Simulation summary

Within r2SCAN meta-GGA, Mo₂ScY [P4mm] is found to have a mean Bader basin volume (Y) of 20.4 Å³, a mean Bader basin volume (Sc) of 15.8 Å³ and a mean Bader basin volume (Mo) of 24.3 Å³.